Computed values

formula & case & method & remark & result \\
\hline
N on O's site in amorphous In-Ga-Zn oxide (In:Ga:Zn = 4:2:3) & - & DFT (r2SCAN) & a learned potential made the glass; not checked against measurements, and a related check on crystals missed & standard deviation over sites of the reaction energy of filling the O vacancy (from ½N2, charge 0 when empty and -1 when filled, Fermi level at the conduction band minimum) 0.64 eV \\
W(110) with 5.3 Cl per nm² on its terrace & etch step *WCl4 + *Cl → WCl5(g) (the W is an adatom, and takes Cl from the terrace), 1.13 nm² cell & r2SCAN+rVV10 & not checked against measurements & reaction energy (to the adsorbed products, before desorption) 0.44 eV \\
a-InGaZnO (In:Ga:Zn = 2:1:1) & Ga atom (bonded to 4 O; 2.35 Å from the defect) at interstitial H (charge +1; as a hydroxyl; nearest metals Zn at 2.2 Å, Ga at 2.4 Å, Zn at 2.4 Å, In at 2.6 Å and In at 2.8 Å) & DFT (r2SCAN) & not checked against measurements; a learned potential made the glass; without the cell's charged background, about 0.2 eV higher per unit of positive charge; with the core hole its sign may differ & initial-state Ga 1s binding-energy shift (relative to its element's mean in the defect-free film) 0.06 eV; initial-state Ga 1s binding-energy shift (relative to the same atom without the defect) 0.22 eV \\
(2×1) Si(100) with H on every dimer atom, one each, plus 5.1 adsorbed HF per nm² & reaction HF(g) → HF(surface, split or whole), 1.18 nm² supercell & rev-vdW-DF2//r2SCAN+rVV10 & r2SCAN+rVV10 missed its lab check on metals; a rebuilt layer, which a real surface needn't reach & mean reaction energy (from zero up to this coverage) -1.27 eV; mean reaction energy (from 3.4 per nm² up to this coverage) -1.33 eV \\